* RbLiGeF6 (P312), +3.6% shear strain between [0001] and [1-100]: HSE06+BSE binding energy E_bind of the lowest momentum-direct exciton 3.099 eV, photon energy of the first optically allowed exciton resonance 6.539 eV, refractive index at 589 nm including excitonic effects 1.439
* Zn2SeTe (#166): r²SCAN lowest zone-center optical phonon frequency (negative if imaginary) -25.01 cm⁻¹
* Al2CO (P-4m2), +4.5% biaxial strain in the (001) plane, other dimensions held: revM11 calculated electronic band gap 7.50 eV
* Ti3VC2Si2 (#156): MS1 enthalpy of formation -0.70 eV/atom
* NaFeO6I (#149): r²SCAN enthalpy of formation -1.02 eV/atom
* Sr3CaAg8 (Cm): r²SCAN enthalpy of formation -0.28 eV/atom
* SnHgTeSe (Cm): r²SCAN (remark: without LO-TO splitting) maximum zone-center phonon frequency (no LO-TO splitting) 158 cm⁻¹
* CsZnAs (#187): MACE-MPA-0 (machine-learned potential) G_VRH 16.21 GPa, Young's modulus E in the Hill approximation 40.08 GPa, elastic stiffness constant C11 71.51 GPa, elastic stiffness constant C12 25.27 GPa, elastic stiffness constant C13 7.14 GPa, elastic stiffness constant C33 31.60 GPa